DFT results

Task: estimate the WC result for BaTiP2S8 in P-3 (remark: doubtful: it includes the strain energy of another functional's geometry).
Answer: formation energy per atom -0.84 eV/atom

Task: estimate the r²SCAN result for KNaCaSn in F-43m.
Answer: formation energy per atom -0.36 eV/atom